DFT results

Crystal  Symmetry  System  Functional  Remark  Magnetic moment [μ_B/atom]
URh2Ge2  P4/nmm  (100) surface, 8.3 Å film  r2SCAN meta-GGA  not the ground state  0.43
NiBaO2  -  (100)-cut slab, thickness ≈ 14 Å, Se substituted for the outermost O  r2SCAN meta-GGA  -  0.05
(100) tetragonal Co3RhMn4 surface  No. 139  slab thickness = 4.0 Å  BEEF-vdW  -  2.77
(10-10) hexagonal FeMnAs surface  No. 189  slab thickness = 16.1 Å  r²SCAN+rVV10  -  1.74
(010) monoclinic MnIr2Te6 surface  No. 12  slab thickness = 7.9 Å  DFT (PBEsol)  -  0.27
tetragonal Al2Co3Ti  No. 123  -  BEEF-vdW  -  0.18
IrKF6  -  (11-20)-cut slab, ~8 Å thick, indexed on the ordered crystal's axes, outermost F replaced by Cl  r2SCAN meta-GGA  -  0.25
(100) tetragonal Ga5Mn2Ti surface  No. 139  slab thickness = 7.6 Å  vdW-DF-C09  -  0.68
(110) tetragonal ordered CoGa0.75Al0.25 surface  No. 123  slab thickness = 4.0 Å  r2SCAN meta-GGA  -  0.74
L12 Co3Cr  -  -  HISS  doubtful: the cell isn't fully relaxed  2.25
(010) orthorhombic NiVGe surface  No. 62  slab thickness = 7.2 Å  r2SCAN meta-GGA  doubtful  0.13
(100) orthorhombic VAgRb2Se4 surface  No. 70  slab thickness = 5.9 Å  HSE06 hybrid DFT  -  0.12
(110) tetragonal NiPt2CoFe4 surface  No. 99  slab thickness = 7.5 Å  DFT (PBEsol)  -  1.84
rhombohedral Ga4NiCo2Ir  No. 166  -  HSEsol  -  0.32
(100) tetragonal UNCl surface  No. 129  slab thickness = 3.8 Å  PBEsol+SOC  -  0.55
monoclinic Pd2CrO6  No. 12  two-dimensional (2D) nanosheet, 1-layer slab  N12  -  0.22
rhombohedral NdOF  R-3m  (11-20) surface, 3.9 Å film  HSEsol  -  1.00
HfTi2VSe8  P2/m  sheet, 1 layer  HSE06+D3(BJ)  -  0.10
(110) tetragonal Ni2CoFe2Mn surface  No. 123  slab thickness = 3.4 Å  DFT-LDA  -  2.03
Co4PdNi  P3m1  (11-20) surface, 6.3 Å film  r2SCAN meta-GGA  -  1.46
tetragonal InPt2U2  No. 127  -  HSE06 hybrid DFT  not the ground state  0.89
(010) orthorhombic Co3WTi2Ge3 surface  No. 38  slab thickness = 15.7 Å  HSEsol  -  0.44
triclinic Cu8Pt6CoFe  No. 2  -  WC  -  0.31
NbRh  -  (101) film, about 11 Å thick, with V for the outermost Nb  HSE06 hybrid DFT  -  0.43
(110) tetragonal AlAg2Ti surface  No. 123  slab thickness = 6.3 Å  HSE06 hybrid DFT  -  0.39
(010) orthorhombic GdSeO3Cl surface  No. 62  slab thickness = 3.5 Å  HISS  -  1.17
(100) orthorhombic MnInF3 surface  No. 40  slab thickness = 6.1 Å  r²SCAN+rVV10  not the ground state  1.00
monoclinic Pt3V2Se5Te5  No. 8  -  HISS  -  0.17
rock-salt ErS  -  -  r2SCAN meta-GGA  not the ground state  1.22
(100) orthorhombic InNi5 surface  No. 65  slab thickness = 5.5 Å  r2SCAN meta-GGA  -  0.46
(001) tetragonal Co2Fe3 surface  No. 139  slab thickness = 7.0 Å  r2SCAN meta-GGA  -  2.64
(11-20) hexagonal PtTmP surface  No. 187  slab thickness = 4.1 Å  r2SCAN meta-GGA  -  0.53